HgAs2S4 (C2/m) by r²SCAN+rVV10 => effective mass of electrons 0.41 m₀